Calculated properties

Q: What does r²SCAN give for K2Ba4W2O11 [P1, No. 1]?
A: The volume is 17.4 A^3/atom.